Computed values

rev-vdW-DF2 predicts that a bilayer of GaSe-type GaInS2 (S-Ga-In-S from the bottom) on SnSe2 midway between AbC AccA and AbC BaaB stacking (sites lettered from the bottom, anions in capitals, strained to a common lattice) (remark: not checked against measurements; sensitive to the choice of valence shells) has an energy relative to AbC AccA stacking of 14.57 meV per unit cell and a distance from the top atomic plane of the lower layer to the bottom atomic plane of the upper layer of 3.193 Å.